{"compound": "cobalt thiocyanate", "space_group": "C2/m", "system": "(001)-oriented surface", "method": "the study of adsorption in HSE06+D4 (starting from r2SCAN+rVV10's structures)", "adsorption energy of CO by HSE06+D4 [eV]": -0.13}
{"compound": "ZnAlPSe", "space_group": "P3m1", "method": "derived from HSE06, and from the study of doping limits (r2SCAN+rVV10, against HSE06's band edges)", "span between the two doping limits [eV]": 1.10}
{"compound": "Bi2SiO5", "space_group": "Cmc21", "method": "r2SCAN+rVV10", "calculated band gap [eV]": 3.27}
{"compound": "CsPtGa4Sn2", "space_group": "P4/mmm", "system": "(102) surface", "method": "r2SCAN+rVV10", "surface energy [J/m2]": 0.47}